Computed values

cubic perovskite RuBaO3, [110], [001] shear strain component = +2.25%; revTPSS (remark: doubtful); energy relative to the unstrained cell: 1.849 meV/atom; shear stress: 2.009 GPa
W2MoO9 (space group Cmmm), -4.5% biaxial strain in the (001) plane, other dimensions held; PET-OMat-S (machine-learned potential); energy relative to the unstrained cell: 92.17 meV/atom; mean in-plane stress, positive in tension: -23.13 GPa
FeSi-type RuSi, under uniaxial strain of +3% in the [111] direction; DFT-PBE; energy relative to the unstrained cell: 11.73 meV/atom; uniaxial stress, positive in tension: 9.330 GPa
InGa4Al3N8 (space group Cm), +1% uniaxial strain along [001]; SevenNet-0 (machine-learned potential); energy relative to the unstrained cell: 0.878 meV/atom; uniaxial stress, positive in tension: 2.397 GPa
Hf5C2N3 (space group I4/mmm), under uniaxial strain of +2.4% in the [001] direction; PET-OMat-S (machine-learned potential); energy relative to the unstrained cell: 8.789 meV/atom; uniaxial stress, positive in tension: 9.401 GPa
Ti7ZrN4 (space group Amm2), under uniaxial strain of -1% in the [001] direction; PET-MAD-S 1.6 (machine-learned potential); energy relative to the unstrained cell: 1.416 meV/atom; uniaxial stress, positive in tension: -3.623 GPa
NiCo4Si10 (space group R-3m), +1.6% isotropic strain within the (10-10) plane; PET-OMAD-S (machine-learned potential); energy relative to the unstrained cell: 5.937 meV/atom; mean in-plane stress, positive in tension: 4.633 GPa
Al3NPSb (space group P3m1), +3% uniaxial strain along [11-20]; MACE-MPA-0 (machine-learned potential); energy relative to the unstrained cell: 2.715 meV/atom; uniaxial stress, positive in tension: 1.533 GPa